DFT results

According to PET-OMat-S (machine-learned potential), TiNbCo3Al3 (Pmm2) (remark: without LO-TO splitting) has a top optical phonon of 385 cm-1.

At the GGA-PBEsol level, CsPSr (No. 129) (remark: without LO-TO splitting) shows a top optical phonon of 197 cm-1.

At the PET-OMat-S (machine-learned potential) level, Ag3AsBa2Sb2Sr (No. 38) (remark: without LO-TO splitting) shows a top optical phonon of 153 cm-1.

According to MACE-MPA-0 (machine-learned potential), In3PBi2 (P4/mmm) (remark: doubtful: it relaxed to a cell whose proportions differ from the given one's by over 8%; without LO-TO splitting) has a top optical phonon of 106 cm-1.